First-principles data

| Compound | System | Theory | Remark | Equilibrium defect charge state across the full band gap of In₀.₅Ga₀.₅As [e] |
|---|---|---|---|---|
| V_O–H complex near the interface of Al₂O₃ with As-terminated In₀.₅Ga₀.₅As(001) | 1.8 Å into the amorphous Al2O3 from interface 1, the upper As-terminated (001) face of In0.5Ga0.5As against Al2O3 | r2SCAN | one site in one model; shallow levels aren't counted | 1 |